Simulation summary

Within optB86b-vdW, As2Ge3 (R-3m) is found to have a magnetization M of 0.00 μ_B/atom.
Bi5Li3NiSr (P4/nmm) was studied in r²SCAN, for the best-conducting or the mean polarisation (remark: above a zero of ε1 at 4.82 eV that is too damped to count), where its lowest plasmon energy (best-conducting or mean polarization) equals 12.16 eV.
Within r2SCAN, the (110) surface of Li4ZnGa2 (Cmcm) is found to have a specific surface energy of 0.79 J/m².
Within r2SCAN, PtW (Pmma) is found to have an average volume per atom of 15.2 Å³ per atom.
Sr4BiAsO (I4mm) was studied in AMSET without the carriers' screening of phonons (r²SCAN's bands fitted to HSE06's, with spin-orbit coupling), where its Fröhlich scattering fraction for electrons in the impurity-free crystal at 600 K equals 98 %, its ratio of the maximum n-type power factor along the best axis to the worst-axis power factor at the same carrier concentration (AMSET, 600 K) equals 8.4, its (S²σ)_max along the best-performing axis (n-type, T = 600 K, AMSET) equals 4.7 μW/(cm K²), its AMSET n-type conductivity at 600 K for n = 10¹⁹ cm⁻³ equals 34 S/cm and its AMSET-calculated mobility at 600 K for an electron concentration of 10¹⁹ cm⁻³ equals 21 cm² V⁻¹ s⁻¹.
Within HSE06 with independent particles, NbO4Sc (Pnc2) (wavelength: 193) is found to have an optical absorption coefficient at 193 nm (HSE06 bands) of 67.56 per μm, a HSE06 high-frequency dielectric constant in the independent-particle approximation of 4.42 and an Abbe value based on the HSE06 electronic structure of 31.8.
Within r²SCAN, from the optical spectrum, CaS2Tm (Fd-3m) is found to have a Drude plasma frequency of 4.63 eV.
Within HSE06, HfO12Pb4Sn3 (R3) is found to have a computed VBM–CBM gap of 4.05 eV.
Within r2SCAN, ScRe2C2 (R-3m) is found to have an average volume per atom of 11.7 Å³ per atom.
Within r2SCAN, the (0001) facet of Ac4CIIrSe (P3m1) is found to have a specific surface energy of 0.37 J/m².
AlInO2 (Pna21) was studied in r2SCAN, where its average volume per atom equals 14.4 Å³ per atom.
As measured, GaS (P63/mmc) has a smallest direct gap of 3.05 eV (hexagonal) and a density of 3.75 g/cm³ (hexagonal). Within HSE06+D3, β-GaS (P63/mmc) is found to have a computed direct gap E_g^dir of 2.76 eV, a theoretical density of 4.05 g cm⁻³ and an energy above the convex hull of competing phases of -86 meV atom⁻¹.
Within r2SCAN, AlFeMn2 (Imm2) is found to have a magnetization M of 0.00 μ_B/atom.
Within HSE06, CaHfNi2Sb2 (I-42d) is found to have a computed VBM–CBM gap of 0.51 eV.
Within r2SCAN, the (100) facet of MoW3 (Pm-3n) is found to have a work function φ of 4.55 eV.
Within r²SCAN+rVV10, Bi3Ga (R-3m) is found to have a magnetization M of 0.00 μ_B/atom.